Relaxed structures from a DFT study of interstitial O at the threading mixed (a+c) dislocation in GaN (P63mc)

They can include metastable forms and reference structures, such as a clean host or a free molecule. Learned potentials proposed many of the starting structures, and made any amorphous part.

The defect in the dipole's cell (Ga336N336O, charge -1, net moment 1 μB), relaxed in r2SCAN:
673
Lattice="19.2073 -19.3712 2.4399 18.9034 19.3712 -3.2153 0 0 10.3674" pbc="T T T"
N 21.737 9.213 -1.766
N 17.03 11.96 -1.805
N 23.371 11.993 -1.778
N 20.221 11.973 -1.725
N 15.703 14.804 -1.7
N 18.839 14.754 -1.605
N 21.982 14.759 -1.608
Ga 28.054 7.449 -1.522
Ga 13.737 10.095 -1.489
Ga 15.323 7.261 -1.351
Ga 26.469 10.162 -1.373
N 20.667 17.538 -1.397
N 17.499 17.566 -1.39
Ga 26.621 4.722 -1.157
Ga 24.925 7.427 -1.211
Ga 16.935 10.093 -1.231
Ga 23.323 10.157 -1.171
Ga 15.416 12.92 -1.242
Ga 24.966 12.916 -1.173
Ga 18.566 7.338 -1.125
Ga 21.769 7.389 -1.084
Ga 20.146 10.125 -1.124
Ga 18.631 12.888 -1.081
Ga 21.814 12.905 -1.063
Ga 23.5 4.662 -0.96
Ga 28.579 2.088 -0.851
Ga 20.332 4.612 -0.922
Ga 17.274 15.684 -0.932
Ga 20.43 15.672 -0.898
Ga 22.269 1.876 -0.667
Ga 25.407 1.956 -0.745
Ga 19.114 18.451 -0.678
Ga 35.343 0.961 -0.61
Ga 32.196 1.232 -0.63
Ga 19.12 1.825 -0.642
Ga 27.215 -0.703 -0.434
N 32.573 4.773 -0.384
N 7.091 4.65 -0.269
Ga 12.847 0.541 -0.127
Ga 34.169 3.765 -0.122
N 10.364 4.581 -0.096
Ga 9.888 0.846 0.04
N 8.873 7.406 -0.049
Ga 3.584 0.924 0.07
Ga 6.744 0.918 0.053
N 10.545 10.213 0.129
N 29.561 4.799 0.244
Ga 16.776 -3.8 0.302
Ga 5.455 3.703 0.274
Ga 8.663 3.672 0.344
N 12.132 7.317 0.252
N 13.739 4.397 0.431
N 27.991 7.472 0.418
N 31.912 -4.624 0.537
Ga 7.22 6.481 0.462
N 13.768 10.118 0.487
Ga 11.934 3.579 0.574
N 15.35 7.256 0.622
N 26.422 10.185 0.571
N 12.207 -4.774 0.724
Ga 31.19 4.062 0.7
Ga 10.435 6.42 0.661
N 24.901 7.422 0.734
N 16.949 10.101 0.735
N 15.429 12.937 0.737
Ga 15.401 -6.592 0.824
N 26.593 4.697 0.785
N 18.579 7.321 0.837
N 20.14 10.13 0.832
N 23.298 10.168 0.779
N 24.919 12.949 0.775
N 10.656 -7.439 0.881
Ga 31.44 -6.375 0.912
N 17.125 4.495 0.929
Ga 29.616 6.6 0.868
N 21.768 7.377 0.869
Ga 12.095 9.2 0.912
N 18.618 12.909 0.88
N 21.783 12.929 0.89
N 20.354 4.581 1.037
N 23.51 4.634 0.99
Ga 13.684 6.285 1.048
N 17.232 15.722 1.032
N 33.521 -1.713 1.057
N 28.632 2.012 1.101
Ga 28.033 9.272 1.054
N 20.384 15.708 1.058
N 7.572 -7.387 1.239
Ga 13.848 -4.061 1.183
N 25.449 1.904 1.212
Ga 15.316 9.139 1.238
Ga 13.78 11.963 1.183
Ga 12.287 -6.586 1.331
N 9.242 -4.667 1.271
N 30.287 -0.532 1.347
N 35.368 1.012 1.349
N 32.238 1.309 1.309
N 15.993 1.643 1.343
N 19.145 1.782 1.316
N 22.298 1.844 1.289
Ga 26.512 6.535 1.296
Ga 24.897 9.249 1.34
N 19.074 18.493 1.277
Ga 33.289 -3.637 1.362
Ga 28.197 3.838 1.37
Ga 16.969 6.385 1.42
Ga 18.54 9.186 1.432
Ga 16.987 11.958 1.409
Ga 10.707 -9.243 1.494
N 6.193 -4.607 1.509
N 27.276 -0.786 1.508
Ga 23.379 6.485 1.509
Ga 21.739 9.223 1.466
Ga 20.197 11.969 1.502
Ga 23.369 11.99 1.456
Ga 15.597 14.769 1.513
N 11.204 -1.984 1.564
N 21.036 -0.958 1.623
N 24.176 -0.905 1.559
Ga 15.58 3.518 1.576
Ga 25.126 3.752 1.648
Ga 20.201 6.446 1.551
Ga 18.782 14.736 1.621
Ga 21.95 14.745 1.625
N 29.239 -3.459 1.727
N 8.073 -1.846 1.693
N 14.749 -1.365 1.694
N 17.874 -1.053 1.703
Ga 18.801 3.651 1.734
Ga 21.988 3.703 1.746
Ga 9.182 -6.505 1.782
N 4.922 -1.828 1.779
Ga 35.158 -0.878 1.779
N 12.826 0.573 1.802
N 34.148 3.849 1.814
Ga 17.464 17.534 1.833
Ga 20.634 17.516 1.83
Ga 10.843 -3.823 1.852
N 22.964 -3.705 1.888
N 26.113 -3.651 1.871
Ga 32.1 -0.646 1.855
Ga 27.111 1.072 1.924
N 19.836 -3.748 1.989
N 3.611 0.947 2.025
N 6.769 0.946 2.007
N 9.901 0.888 1.991
Ga 20.781 0.915 2.047
Ga 23.936 0.963 1.991
Ga 30.338 1.413 1.959
N 23.079 -14.722 2.132
N 24.804 -6.461 2.12
Ga 7.791 -3.705 2.144
Ga 17.65 0.834 2.088
Ga 33.844 1.99 2.124
N 19.907 -14.726 2.198
N 23.27 -9.228 2.244
N 21.611 -6.492 2.158
N 16.754 -3.883 2.238
Ga 28.963 -1.653 2.156
Ga 14.647 0.58 2.243
N 5.481 3.726 2.232
N 21.635 -11.983 2.267
N 24.836 -11.963 2.253
N 20.093 -9.254 2.346
N 26.495 -9.191 2.312
N 28.067 -6.404 2.263
Ga 4.672 -3.688 2.276
Ga 22.672 -1.834 2.328
Ga 25.821 -1.773 2.276
N 8.694 3.706 2.307
N 16.786 -14.669 2.385
N 18.479 -11.977 2.428
N 18.468 -6.543 2.354
Ga 19.524 -1.883 2.41
Ga 12.875 -1.395 2.402
Ga 9.714 -0.998 2.392
N 7.244 6.498 2.423
Ga 19.622 -18.452 2.548
Ga 16.375 -2.037 2.52
Ga 3.374 -0.918 2.513
Ga 6.539 -0.924 2.466
N 11.964 3.603 2.53
N 31.077 3.772 2.516
N 16.941 -9.264 2.61
Ga 24.603 -4.579 2.595
Ga 27.865 -4.457 2.569
N 10.471 6.438 2.628
Ga 21.486 -15.683 2.735
N 15.342 -11.944 2.747
Ga 21.453 -4.625 2.651
Ga 11.565 1.707 2.721
Ga 8.393 1.826 2.737
Ga 5.225 1.858 2.726
Ga 18.343 -15.685 2.845
Ga 23.235 -7.369 2.811
N 15.342 -6.565 2.762
Ga 18.369 -4.689 2.837
Ga 2.057 1.848 2.751
N 29.554 6.544 2.805
Ga 20.069 -12.924 2.941
Ga 23.232 -12.902 2.855
Ga 21.702 -10.154 2.927
Ga 24.884 -10.114 2.902
Ga 20.085 -7.415 2.93
Ga 26.45 -7.303 2.859
N 31.429 -6.406 2.878
Ga 32.682 4.68 2.86
N 12.129 9.203 2.885
Ga 28.096 -10.096 3.045
N 13.795 -9.244 3.005
N 13.727 -3.779 3
Ga 7.109 4.626 2.953
N 13.742 6.298 3.025
N 27.983 9.245 2.994
Ga 18.556 -10.171 3.11
Ga 10.366 4.542 3.117
N 13.76 12.053 3.144
Ga 16.943 -12.898 3.175
N 12.214 -11.898 3.19
Ga 16.969 -7.448 3.223
Ga 29.689 -7.266 3.184
N 26.457 6.494 3.239
Ga 8.86 7.398 3.168
N 15.337 9.158 3.206
N 12.224 -6.528 3.271
Ga 15.314 -4.728 3.32
N 33.283 -3.564 3.338
N 28.101 3.75 3.308
N 24.869 9.235 3.286
Ga 10.499 10.217 3.349
Ga 15.42 -10.153 3.441
N 10.65 -9.208 3.435
N 16.993 6.373 3.384
N 18.553 9.187 3.392
N 21.733 9.214 3.418
N 17 11.982 3.377
N 23.366 11.994 3.405
N 15.537 3.521 3.52
Ga 29.705 4.744 3.485
N 20.192 6.425 3.506
N 23.346 6.455 3.458
Ga 12.088 7.306 3.461
N 20.208 11.979 3.459
N 15.545 14.825 3.478
Ga 13.838 -12.815 3.587
Ga 31.741 -4.647 3.617
N 25.064 3.699 3.593
N 18.786 14.76 3.579
N 21.963 14.761 3.577
Ga 13.846 -7.451 3.665
N 9.121 -6.462 3.725
N 35.132 -0.833 3.737
N 18.764 3.621 3.692
N 21.941 3.662 3.699
Ga 13.768 4.421 3.663
Ga 28.053 7.448 3.662
Ga 13.706 10.148 3.698
N 10.745 -3.738 3.786
N 32.092 -0.616 3.798
Ga 15.313 7.281 3.832
Ga 26.468 10.162 3.811
N 20.656 17.537 3.786
N 17.474 17.569 3.791
Ga 12.277 -10.114 3.863
N 23.878 0.91 3.946
N 27.061 1.007 3.878
N 30.284 1.332 3.902
Ga 12.358 -4.73 3.971
N 17.603 0.791 4.037
N 20.729 0.866 3.999
Ga 26.623 4.719 4.027
Ga 24.925 7.425 3.972
Ga 16.925 10.106 3.954
Ga 23.321 10.157 4.013
Ga 15.388 12.93 3.968
Ga 24.963 12.916 4.01
Ga 10.722 -7.42 4.126
N 7.722 -3.655 4.09
N 28.936 -1.737 4.129
N 33.843 2.069 4.075
Ga 17.085 4.551 4.142
Ga 18.563 7.343 4.058
Ga 21.769 7.388 4.099
Ga 20.141 10.128 4.06
Ga 18.616 12.891 4.108
Ga 21.808 12.905 4.122
N 4.616 -3.647 4.226
N 25.78 -1.834 4.23
N 14.609 0.551 4.175
Ga 23.506 4.654 4.222
N 22.622 -1.886 4.281
Ga 33.487 -1.753 4.273
N 12.821 -1.323 4.337
Ga 28.59 2.084 4.337
Ga 20.333 4.612 4.261
Ga 17.218 15.694 4.254
Ga 20.407 15.673 4.286
N 19.473 -1.939 4.364
N 6.482 -0.877 4.421
N 9.655 -0.946 4.351
Ga 25.431 1.929 4.435
N 19.648 -18.421 4.504
Ga 7.597 -7.388 4.481
Ga 9.271 -4.692 4.516
N 24.579 -4.625 4.549
N 16.372 -2.117 4.469
N 3.324 -0.877 4.467
Ga 32.196 1.228 4.544
Ga 19.125 1.825 4.541
Ga 22.28 1.871 4.516
Ga 19.104 18.45 4.507
N 21.402 -4.669 4.6
N 27.844 -4.559 4.55
Ga 30.297 -0.539 4.605
Ga 35.342 0.959 4.571
Ga 15.976 1.719 4.566
N 21.506 -15.66 4.688
Ga 6.182 -4.622 4.746
Ga 27.308 -0.788 4.722
N 11.502 1.79 4.679
N 2.011 1.889 4.704
N 5.182 1.898 4.681
N 8.354 1.874 4.693
N 18.352 -15.652 4.795
N 23.242 -12.888 4.809
N 23.207 -7.39 4.767
N 26.444 -7.334 4.827
N 18.29 -4.748 4.78
Ga 11.152 -2.072 4.798
Ga 24.179 -0.879 4.792
N 32.579 4.779 4.798
N 20.063 -12.908 4.891
N 21.685 -10.155 4.878
N 24.887 -10.116 4.861
N 20.036 -7.437 4.877
Ga 8.041 -1.88 4.92
Ga 14.725 -1.283 4.933
Ga 17.862 -0.993 4.926
Ga 21.027 -0.922 4.85
N 7.091 4.652 4.915
N 28.122 -10.1 5.013
Ga 4.891 -1.85 5.008
N 16.917 -12.874 5.117
N 18.52 -10.171 5.054
Ga 22.968 -3.673 5.114
Ga 26.161 -3.628 5.082
Ga 29.38 -3.489 5.121
Ga 12.848 0.541 5.056
Ga 34.169 3.763 5.062
N 10.364 4.582 5.088
N 8.876 7.412 5.136
N 16.898 -7.479 5.165
N 29.729 -7.277 5.159
Ga 19.835 -3.71 5.222
Ga 9.888 0.846 5.224
Ga 6.744 0.919 5.237
Ga 18.099 -17.517 5.259
N 15.193 -4.819 5.256
Ga 3.583 0.924 5.254
N 10.552 10.231 5.323
Ga 19.959 -14.761 5.432
Ga 23.115 -14.747 5.361
N 15.365 -10.167 5.382
Ga 21.615 -6.462 5.39
Ga 24.792 -6.424 5.35
N 31.281 -4.387 5.437
N 29.559 4.807 5.423
N 12.133 7.32 5.435
N 13.776 -12.845 5.526
Ga 21.666 -11.992 5.5
Ga 24.847 -11.967 5.479
Ga 23.278 -9.212 5.474
Ga 26.482 -9.174 5.53
Ga 28.025 -6.35 5.481
Ga 16.781 -3.8 5.485
Ga 5.456 3.704 5.458
Ga 8.663 3.673 5.528
Ga 16.86 -14.722 5.625
Ga 20.122 -9.243 5.583
N 13.77 -7.485 5.604
Ga 18.492 -6.514 5.594
N 13.738 4.399 5.614
Ga 7.223 6.484 5.646
N 27.991 7.476 5.601
Ga 18.531 -11.996 5.667
N 13.771 10.128 5.662
N 12.214 -10.14 5.802
Ga 11.934 3.579 5.757
Ga 10.436 6.422 5.844
N 15.349 7.259 5.802
N 26.422 10.186 5.755
Ga 16.991 -9.274 5.852
N 12.208 -4.774 5.908
Ga 31.192 4.082 5.877
N 24.899 7.425 5.917
N 16.952 10.102 5.918
N 15.448 12.944 5.93
Ga 15.411 -11.98 5.988
Ga 15.401 -6.592 6.008
N 26.59 4.705 5.967
N 18.579 7.322 6.02
N 20.141 10.13 6.015
N 23.298 10.169 5.962
N 24.92 12.949 5.958
N 10.655 -7.439 6.065
Ga 31.302 -6.288 6.054
N 17.124 4.496 6.111
Ga 29.617 6.607 6.052
N 21.766 7.379 6.052
Ga 12.102 9.206 6.095
N 18.624 12.91 6.065
N 21.786 12.929 6.074
Ga 13.854 -9.276 6.248
N 33.485 -1.669 6.233
N 20.352 4.582 6.22
N 23.505 4.64 6.171
Ga 13.684 6.286 6.231
Ga 28.034 9.274 6.237
N 17.253 15.728 6.204
N 20.392 15.709 6.238
N 28.63 2.029 6.286
Ga 12.284 -11.939 6.433
N 7.57 -7.387 6.423
Ga 13.849 -4.061 6.365
N 25.436 1.92 6.387
Ga 15.316 9.142 6.417
Ga 13.776 11.988 6.353
Ga 12.287 -6.586 6.515
N 9.24 -4.667 6.455
N 30.268 -0.517 6.536
N 35.363 1.017 6.531
N 32.232 1.322 6.486
N 15.993 1.644 6.526
N 19.143 1.783 6.499
N 22.295 1.846 6.471
Ga 26.511 6.54 6.479
Ga 24.897 9.251 6.524
N 19.077 18.494 6.46
Ga 33.204 -3.538 6.59
Ga 28.196 3.854 6.552
Ga 16.968 6.386 6.602
Ga 18.541 9.186 6.616
Ga 21.739 9.223 6.65
Ga 16.995 11.957 6.599
Ga 23.371 11.99 6.64
Ga 10.706 -9.243 6.677
N 6.186 -4.607 6.693
N 11.203 -1.985 6.747
N 24.169 -0.9 6.742
N 27.238 -0.742 6.656
Ga 20.2 6.447 6.734
Ga 23.377 6.489 6.692
Ga 20.201 11.968 6.687
Ga 15.618 14.779 6.709
N 21.034 -0.956 6.805
Ga 15.58 3.518 6.759
Ga 25.119 3.764 6.828
Ga 18.792 14.739 6.804
Ga 21.955 14.746 6.807
N 28.849 -3.307 6.901
N 8.07 -1.847 6.877
N 14.749 -1.365 6.878
N 17.874 -1.053 6.886
Ga 18.8 3.652 6.916
Ga 21.986 3.705 6.928
Ga 9.181 -6.505 6.966
Ga 10.842 -3.823 7.035
N 26.085 -3.654 7.036
N 4.917 -1.828 6.963
Ga 35.149 -0.863 6.975
N 12.825 0.572 6.986
N 34.147 3.851 6.997
Ga 17.466 17.533 7.017
Ga 20.635 17.516 7.013
N 22.955 -3.703 7.066
Ga 32.075 -0.611 7.066
Ga 27.086 1.105 7.092
N 18.055 -17.467 7.213
N 19.834 -3.747 7.171
N 3.608 0.946 7.208
N 6.768 0.945 7.191
N 9.9 0.887 7.175
Ga 20.778 0.916 7.229
Ga 23.931 0.968 7.173
Ga 30.343 1.464 7.153
N 23.08 -14.721 7.315
N 21.612 -6.492 7.342
N 24.807 -6.461 7.31
Ga 7.787 -3.706 7.328
Ga 17.649 0.834 7.271
Ga 33.84 1.995 7.309
N 19.907 -14.726 7.381
N 24.837 -11.963 7.437
N 23.271 -9.229 7.428
N 16.753 -3.882 7.421
Ga 25.808 -1.769 7.45
Ga 28.881 -1.501 7.399
Ga 14.647 0.58 7.427
N 5.481 3.726 7.416
N 21.636 -11.984 7.451
N 20.094 -9.254 7.53
N 26.498 -9.192 7.493
N 18.469 -6.543 7.538
N 28.075 -6.392 7.453
Ga 4.662 -3.688 7.459
Ga 22.665 -1.832 7.509
N 8.693 3.705 7.49
N 16.787 -14.67 7.569
N 18.479 -11.977 7.612
Ga 19.522 -1.882 7.593
Ga 12.874 -1.395 7.586
Ga 9.713 -0.999 7.575
Ga 6.536 -0.925 7.649
N 7.245 6.499 7.606
Ga 19.622 -18.453 7.731
Ga 16.374 -2.037 7.703
Ga 3.368 -0.92 7.697
N 11.963 3.601 7.713
N 31.071 3.773 7.689
N 16.942 -9.263 7.794
Ga 21.446 -4.625 7.834
Ga 24.578 -4.579 7.775
Ga 27.751 -4.505 7.85
N 10.47 6.435 7.811
Ga 21.486 -15.683 7.918
N 15.345 -11.942 7.93
N 15.343 -6.564 7.946
Ga 11.564 1.706 7.905
Ga 2.055 1.847 7.934
Ga 8.391 1.825 7.921
Ga 5.223 1.857 7.909
Ga 18.343 -15.686 8.028
Ga 23.233 -12.902 8.038
Ga 23.235 -7.371 7.997
Ga 26.457 -7.312 8.049
N 31.481 -6.34 8.02
Ga 18.368 -4.688 8.02
Ga 32.679 4.677 8.045
N 29.555 6.545 7.989
Ga 20.069 -12.924 8.125
Ga 21.702 -10.155 8.111
Ga 24.886 -10.114 8.087
Ga 20.085 -7.416 8.114
Ga 7.109 4.626 8.136
N 12.135 9.19 8.068
Ga 28.104 -10.086 8.232
N 13.797 -9.243 8.188
N 13.727 -3.778 8.182
N 13.743 6.291 8.209
N 27.984 9.246 8.178
Ga 18.557 -10.171 8.293
Ga 10.365 4.539 8.3
N 13.835 11.943 8.325
Ga 16.944 -12.899 8.358
N 12.216 -11.896 8.373
Ga 16.97 -7.447 8.407
Ga 29.753 -7.221 8.375
N 26.457 6.498 8.422
Ga 8.862 7.399 8.35
N 15.362 9.121 8.388
N 12.224 -6.527 8.454
Ga 15.314 -4.727 8.504
N 33.332 -3.542 8.517
N 28.099 3.761 8.49
N 24.871 9.235 8.469
Ga 10.511 10.226 8.519
Ga 15.421 -10.151 8.625
N 10.65 -9.207 8.618
N 17 6.361 8.567
N 23.345 6.46 8.641
Ga 12.087 7.298 8.643
N 18.562 9.177 8.576
O 30.263 -3.662 8.748
N 15.536 3.518 8.705
Ga 29.706 4.745 8.673
N 20.194 6.423 8.69
Ga 13.841 -12.81 8.772
Ga 13.847 -7.451 8.849
N 25.054 3.717 8.773
Ga 13.766 4.416 8.846
N 9.122 -6.462 8.908
N 35.134 -0.825 8.926
N 18.765 3.618 8.875
N 21.938 3.666 8.882
Ga 12.278 -10.112 9.046
Ga 31.761 -4.579 9.034
N 10.746 -3.738 8.969
N 32.087 -0.604 8.999
N 23.864 0.922 9.129
N 27.017 1.061 9.05
N 30.287 1.358 9.091
Ga 12.359 -4.729 9.154
N 17.599 0.791 9.221
N 20.721 0.867 9.182
Ga 10.723 -7.419 9.31
N 7.724 -3.655 9.273
N 28.786 -1.545 9.319
N 33.843 2.071 9.259
Ga 17.087 4.545 9.326
N 4.619 -3.647 9.409
N 25.736 -1.814 9.408
N 14.608 0.55 9.359
N 19.463 -1.939 9.547
N 22.599 -1.885 9.462
Ga 33.484 -1.757 9.464
N 12.819 -1.323 9.52
N 9.655 -0.946 9.534
N 3.325 -0.877 9.65
N 6.482 -0.877 9.604
N 19.643 -18.423 9.687
Ga 7.598 -7.387 9.664
Ga 9.272 -4.692 9.699
N 24.527 -4.624 9.73
N 16.368 -2.118 9.652
Ga 15.973 1.719 9.749
N 21.382 -4.672 9.783
N 27.677 -4.553 9.774
Ga 30.276 -0.529 9.788
N 21.505 -15.661 9.872
Ga 6.184 -4.622 9.929
N 11.501 1.79 9.862
N 2.012 1.889 9.888
N 5.182 1.898 9.864
N 8.354 1.874 9.877
N 18.35 -15.651 9.978
N 23.242 -12.889 9.993
N 24.888 -10.117 10.045
N 23.205 -7.393 9.951
N 26.448 -7.339 10.012
N 18.282 -4.75 9.963
Ga 11.152 -2.072 9.982
Ga 21.013 -0.919 10.035
Ga 24.146 -0.869 9.973
N 20.062 -12.908 10.074
N 21.685 -10.156 10.062
N 20.034 -7.439 10.061
Ga 8.041 -1.88 10.104
Ga 14.722 -1.284 10.116
Ga 17.856 -0.992 10.11
N 18.52 -10.172 10.238
N 28.128 -10.095 10.199
Ga 29.176 -3.361 10.188
Ga 4.892 -1.85 10.191
N 16.916 -12.874 10.3
N 16.897 -7.48 10.349
N 29.774 -7.247 10.348
Ga 22.938 -3.671 10.302
Ga 26.074 -3.607 10.288
Ga 18.097 -17.515 10.444
N 15.19 -4.82 10.44
Ga 19.823 -3.709 10.407
Ga 23.114 -14.747 10.544
Ga 24.792 -6.422 10.528
Ga 19.958 -14.761 10.616
N 15.364 -10.168 10.565
Ga 21.613 -6.464 10.573
N 13.774 -12.848 10.711
Ga 21.666 -11.992 10.684
Ga 24.847 -11.968 10.662
Ga 23.279 -9.213 10.657
Ga 26.483 -9.173 10.716
Ga 28.033 -6.336 10.665
Ga 16.86 -14.722 10.809
Ga 20.121 -9.245 10.766
N 13.77 -7.486 10.788
Ga 18.49 -6.515 10.778
Ga 18.531 -11.996 10.851
N 12.214 -10.14 10.985
Ga 16.99 -9.275 11.036
Ga 15.41 -11.981 11.172
Ga 13.854 -9.276 11.432
Ga 12.284 -11.938 11.617
N 18.057 -17.464 12.397
